Formula & Space group & Functional & Remark & ΔE$_{mix}$ vs. P6/mmm YB$_{2}$ and P6/mmm LuB$_{2}$ [meV/atom] \\
\hline
Y$_{2}$LuB$_{6}$ & R$\bar{3}$m & WC & doubtful: it includes the strain energy of another functional's geometry & 8.145 \\